Simulation summary

formula  space group  theory  calculated energy band gap [eV]
ScHfSb  P4/nmm  HSEsol  0.00